Formula; Symmetry; Method; Result
tetragonal PdNiCu4; P4/mmm, #123; HSE06; lowest optical-branch frequency at the BZ center (negative for an imaginary mode) 95.82 1/cm
CsRbCdZnF6; F-43m; PBEsol; electron band mass 0.41 m0